DFT results

crystal, space group, system, method, theoretical band gap [eV]
Sc3GaN4, C2/m, "(010) surface, 4.7 Å film", r²SCAN, 0.76
AlIn8, -, "thin (100)-oriented layer, thickness of about 10 Å, with substitution of the outermost In by Pb", WC, 0.00